Q: What does DFT-r2SCAN give for K2GaInO4 (P2/m)?
A: The mean Ga-site bond distance (CN = 6) is 2.077 Å.

Task: estimate the DFT-r2SCAN result for GaSbTe3 (P21/m).
Answer: mean Ga-site bond distance (CN = 6) 2.917 Å

Q: What does DFT-r2SCAN give for ordered Sc0.75Ga0.25N (C2/m)?
A: The mean Ga-site bond distance (CN = 6) is 2.201 Å.

Task: estimate the HSE06+D3 result for RhGaBr6 (C2).
Answer: mean Ga-site bond distance (CN = 6) 2.533 Å

Task: estimate the DFT-r2SCAN result for Sc2InGa2N5 (C2/m).
Answer: mean Ga-site bond distance (CN = 6) 2.173 Å

Task: estimate the DFT-PBEsol result for GaTaSe4 (P2/c).
Answer: mean Ga-site bond distance (CN = 6) 2.703 Å

Q: What does DFT-r2SCAN give for Ga2TaNbO8 (P2)?
A: The mean Ga-site bond distance (CN = 6) is 1.989 Å.

Task: estimate the DFT-r2SCAN result for Sc2In2GaN5 (C2/m).
Answer: mean Ga-site bond distance (CN = 6) 2.196 Å